Compound & Case & Functional & Remark & Result \\
\hline
additional O atom in a-Ti$_{42}$C$_{17}$N$_{41}$ & in one cell, at the most stable site, with nearby atoms Ti 1.87, Ti 1.99, Ti 2.01, Ti 2.25 Å away & DFT (r2SCAN) & a learned potential made the glass & frequency of the lowest of three localized O vibrations with the host held fixed 331 cm⁻¹; O vibrational frequency (host atoms fixed, middle of three modes) 464 cm⁻¹; vibration frequency of the stiffest of the three oxygen modes in a static host 665 cm⁻¹ \\
subsurface interstitial O under the Al-terminated RuAl(100) surface & the most weakly bound atom of an adsorbed layer of 9.8 O atoms/nm² (7 per cell), with the others left on the surface, most stable site 2.15 to 4.3 Å deep & rev-vdW-DF2 & the layer reconstructs the surface, and other reconstructions may be lower & frequency ν of the softest of the three localized O modes with the host held fixed 340 cm⁻¹; middle of the three vibrational frequencies of O (host atoms fixed) 358 cm⁻¹; highest of three vibrational eigenfrequencies with only the O atom free to move 649 cm⁻¹ \\